[transition-state theory on r2SCAN+rVV10] a single Ag adatom on TiN(111), with a full layer of O in the places of the next N (remark: this method missed its lab check on barriers; an idealized termination): hop frequency per pathway in the easiest direction at 25 °C = 5e+10 s⁻¹
[transition-state theory on PBEsol with r2SCAN+rVV10's prefactor] a single Cu adatom on Ir(111) (remark: the same calculation in r2SCAN+rVV10 missed its lab check on barriers; only a scale, as the barrier is under 3 kT): hop frequency per pathway in the easiest direction at 400 °C = 1.4e+11 s⁻¹
[transition-state theory on PBEsol with r2SCAN+rVV10's prefactor] single Cu adatom on Cu(100) with 25% of the surface-layer atoms replaced by Ni (remark: not checked against measurements; the added element's arrangement is assumed): hop frequency per pathway in the easiest direction at 25 °C = 1.2 s⁻¹, hop frequency per pathway in the easiest direction at 100 °C = 400 s⁻¹, hop frequency per pathway in the easiest direction at 250 °C = 290000 s⁻¹, hop frequency per pathway in the easiest direction at 400 °C = 1.1e+07 s⁻¹
[transition-state theory on PBEsol with r2SCAN+rVV10's prefactor] a single Al adatom on two layers of pseudomorphic Al on Ru(0001) (remark: not checked against measurements; the adatom is metastable, as it's lower once it enters or rearranges the surface; the added element's arrangement is assumed; only a scale, as the barrier is under 3 kT): hop frequency per pathway in the easiest direction at 25 °C = 1.9e+11 s⁻¹, hop frequency per pathway in the easiest direction at 100 °C = 3.4e+11 s⁻¹, hop frequency per pathway in the easiest direction at 250 °C = 6.7e+11 s⁻¹, hop frequency per pathway in the easiest direction at 400 °C = 9.8e+11 s⁻¹
[transition-state theory on r2SCAN+rVV10] a single Mo adatom on Ta(110) under 3% of biaxial compression (remark: not checked against measurements): hop frequency per pathway in the easiest direction at 25 °C = 660 s⁻¹, hop frequency per pathway in the easiest direction at 100 °C = 57000 s⁻¹, hop frequency per pathway in the easiest direction at 250 °C = 9.2e+06 s⁻¹, hop frequency per pathway in the easiest direction at 400 °C = 1.5e+08 s⁻¹
[transition-state theory on PBEsol] single Cu atom adsorbed on Rh(110) (remark: the same calculation in r2SCAN+rVV10 missed its lab check on barriers): hop frequency per pathway in the easiest direction at 25 °C = 2200 s⁻¹, hop frequency per pathway in the easiest direction at 100 °C = 150000 s⁻¹, hop frequency per pathway in the easiest direction at 250 °C = 1.8e+07 s⁻¹, hop frequency per pathway in the easiest direction at 400 °C = 2.5e+08 s⁻¹
[transition-state theory on RPBE with r2SCAN+rVV10's prefactor] a single Ru adatom on one layer of pseudomorphic Ag on W(110) (remark: not checked against measurements; the clean slab's structure differs between functionals; the added element's arrangement is assumed): hop frequency per pathway in the easiest direction at 25 °C = 2.8e+08 s⁻¹, hop frequency per pathway in the easiest direction at 100 °C = 1.7e+09 s⁻¹, hop frequency per pathway in the easiest direction at 250 °C = 1.3e+10 s⁻¹, hop frequency per pathway in the easiest direction at 400 °C = 4.2e+10 s⁻¹
[transition-state theory on RPBE] isolated Mo adatom on Co(0001) whose top layer contains Zn at a fraction of 1/4 (remark: not checked against measurements; the added element's arrangement is assumed): hop frequency per pathway in the easiest direction at 25 °C = 1.5e-06 s⁻¹, hop frequency per pathway in the easiest direction at 100 °C = 0.0092 s⁻¹, hop frequency per pathway in the easiest direction at 250 °C = 200 s⁻¹, hop frequency per pathway in the easiest direction at 400 °C = 50000 s⁻¹
[transition-state theory on RPBE with r2SCAN+rVV10's prefactor] isolated Cu adatom on Mo(110) whose top layer contains Bi at a fraction of 1/4 (remark: not checked against measurements; the added element's arrangement is assumed): hop frequency per pathway in the easiest direction at 25 °C = 410 s⁻¹, hop frequency per pathway in the easiest direction at 100 °C = 49000 s⁻¹, hop frequency per pathway in the easiest direction at 250 °C = 1.1e+07 s⁻¹, hop frequency per pathway in the easiest direction at 400 °C = 2.3e+08 s⁻¹
[transition-state theory on rev-vdW-DF2] single Mn adatom on clean GaN(10-10) (remark: the same calculation in r2SCAN+rVV10 missed its lab check on barriers; the search for paths was incomplete; a saddle lies slightly off the traced path; the prefactor is assumed, and may be tenfold off): hop frequency per pathway in the easiest direction at 25 °C = 2.3e+06 s⁻¹, hop frequency per pathway in the easiest direction at 100 °C = 5.7e+07 s⁻¹, hop frequency per pathway in the easiest direction at 250 °C = 2.4e+09 s⁻¹, hop frequency per pathway in the easiest direction at 400 °C = 2e+10 s⁻¹
[transition-state theory on rev-vdW-DF2] a single Rh adatom on diamond(111), with one H on each top C atom (remark: the same calculation in r2SCAN+rVV10 missed its lab check on barriers; it has partly or wholly broken a bond of the surface; the prefactor is assumed, and may be tenfold off): hop frequency per pathway in the easiest direction at 25 °C = 1.9e-07 s⁻¹, hop frequency per pathway in the easiest direction at 100 °C = 0.0020 s⁻¹, hop frequency per pathway in the easiest direction at 250 °C = 83 s⁻¹, hop frequency per pathway in the easiest direction at 400 °C = 32000 s⁻¹
[transition-state theory on r2SCAN+rVV10 with PBEsol's prefactor] a single Au adatom on Ti(0001) (remark: this method missed its lab check on barriers; only a scale, as the barrier is under 3 kT): hop frequency per pathway in the easiest direction at 250 °C = 1.8e+11 s⁻¹, hop frequency per pathway in the easiest direction at 400 °C = 2.9e+11 s⁻¹